Simulation summary

Formula	Space group	System	experiment	Theory	Remark	Result
rutile SnO2	-	nitrogen interstitial	-	HSE06	a lower state may be missing; a charge may not be stable; the host's gap may be too narrow; this method missed its lab check	trap level E_t − E_v (+1/+2) 1.62 eV; trap depth E_c − E_t (+1/+2) 1.24 eV; trap level E_t − E_v (0/+1) 1.77 eV; donor ionization energy (0/+1) 1.10 eV
MgO	-	chromium interstitial	-	DD-RSH-CAM	a lower state may be missing; less sure for a partly filled d or f shell; the host's gap may be too wide; this method missed its lab check	trap level E_t − E_v (+1/+2) 5.63 eV; trap depth E_c − E_t (+1/+2) 2.89 eV; trap level E_t − E_v (0/+1) 7.38 eV; donor ionization energy (0/+1) 1.15 eV
substitutional N at the O site in amorphous InGaZnO4	-	O site originally coordinated by Zn (1.91 Å) and three In (2.09, 2.18 and 2.27 Å)	-	r²SCAN	a learned potential made the glass; not checked against measurements, and a related check on crystals missed; one site in one model	trap level E_t − E_v (−1/+1) 0.26 eV
Cu substitutional at the Ga site of freestanding single-layer GaS	-	-	-	HSE06	the defect holds the carrier little better than the perfect sheet does; a charge is only barely stable; such values missed their lab check	trap level E_t − E_v (+1/+2) -0.71 eV; trap depth E_c − E_t (+1/+2) 3.95 eV; (+2/+1) charge transition level relative to the vacuum level -7.49 eV
InP	-	silicon substitutional on phosphorus, μ_tot(q = 0) = 1 μB, μ_tot(q = -1) = 0 μB	InP (F-43m): defect level above the valence band = 31 meV (for Si, acceptor, approximate, deduced from luminescence), defect level above the valence band = 0.03 eV (for Si, acceptor)	r²SCAN	depends on the cell's size; this method missed its lab check	acceptor ionization energy (−1/0) 0.11 eV; trap depth E_c − E_t (−1/0) 0.92 eV
anosovite-type Ta3N5	-	boron interstitial	-	HSE06 + a hydrogenic model with r²SCAN's band mass	a lower state may be missing; this method missed its lab check	trap level E_t − E_v (+2/+3) 2.24 eV; trap depth E_c − E_t (+2/+3) 0.03 eV; trap level E_t − E_v (+1/+2) 2.26 eV; trap depth E_c − E_t (+1/+2) 0.01 eV; trap level E_t − E_v (0/+1) 2.27 eV; donor ionization energy (0/+1) 0.00 eV
CuAu-I AlGaAs2	-	zirconium substitutional on aluminum, ordered alloy	-	HSE06	less sure for a partly filled d or f shell; this method missed its lab check	trap level E_t − E_v (0/+1) 1.21 eV; donor ionization energy (0/+1) 0.64 eV
cubic TiSrO3	Pm-3m, No. 221	carbon interstitial	-	r²SCAN with HSE06 band edges	the perfect host is probably unstable at 0 K; a lower state may be missing; a charge may not be stable; the host's gap is unsure	trap level E_t − E_v (−2/−1) 3.18 eV; trap depth E_c − E_t (−2/−1) 0.15 eV
2H-MoSe2	P63/mmc	In on Mo's site	-	HSE06	not checked against measurements	acceptor ionization energy (−1/0) 0.52 eV; trap depth E_c − E_t (−1/0) 0.89 eV
bixbyite In2O3	Ia-3, No. 206	indium monovacancy, at the In site with 6 O neighbors (average distance 2.19 Å), spin moment 3 μB in the +2 charge state and 2 μB in the +1 charge state	-	HISS	the same atoms are lower as another defect; the spin is unsure; this method missed its lab check	trap level E_t − E_v (+1/+2) 1.11 eV; trap depth E_c − E_t (+1/+2) 2.44 eV
monoclinic ZrO2	-	bismuth substitutional on zirconium	-	DD-RSH-CAM	spin-orbit coupling matters here, and is left out; this method missed its lab check	trap level E_t − E_v (−1/+1) 2.65 eV; trap depth E_c − E_t (−1/+1) 3.64 eV
BN	F-43m	H on N's site	-	HSE06	the host's gap may be too narrow	trap level E_t − E_v (+1/+2) 3.13 eV; trap depth E_c − E_t (+1/+2) 2.66 eV; trap level E_t − E_v (0/+1) 3.41 eV; donor ionization energy (0/+1) 2.38 eV; trap level E_t − E_v (−2/0) 3.96 eV; trap depth E_c − E_t (−2/0) 1.83 eV
α-quartz SiO2	-	tin substitutional on silicon, μ_tot(q = 0) = 0 μB, μ_tot(q = -1) = 1 μB	-	r²SCAN	the same atoms are lower as another defect; this method missed its lab check	acceptor ionization energy (−1/0) 5.22 eV; trap depth E_c − E_t (−1/0) 1.39 eV
4H-SiC	P6_3mc, No. 186	cadmium substitutional on carbon, Wyckoff 2b site, 4-fold coordinated by Si, mean neighbour distance 1.88 Å	-	r²SCAN with HSE06 band edges	the host's gap may be too narrow	trap level E_t − E_v (+1/+2) 1.55 eV; trap depth E_c − E_t (+1/+2) 1.59 eV; trap level E_t − E_v (0/+1) 1.97 eV; donor ionization energy (0/+1) 1.17 eV; acceptor ionization energy (−1/0) 2.75 eV; trap depth E_c − E_t (−1/0) 0.39 eV
α-Al2O3	R-3c	Ge on Al's site, in its lowest form at each charge	-	HSE06	not checked against measurements	trap level E_t − E_v (−1/+1) 5.64 eV; pressure coefficient of ε(+1/-1) − E_V 34 meV/GPa; ∂(E_CBM − ε(+1/-1))/∂P 18 meV/GPa
zinc-blende CdS	F-43m	F on S's site	CdS (P63mc): defect level below the conduction band = 35.1 meV (for F, donor, S site)	HSE06 + a hydrogenic model with r²SCAN's band mass	not converged with the cell's size; this method missed its lab check	trap level E_t − E_v (0/+1) 2.08 eV; donor ionization energy (0/+1) 0.03 eV